First-principles data

Co1 Hf6 Ni3 Si6 (space group Cm) was studied in optB88-vdW (remark: doubtful: it includes the strain energy of another functional's geometry), where its energy of mixing from Hf3Co2Si3 and Hf3Ni2Si3 in the Cmcm structure equals 1.060 meV/atom.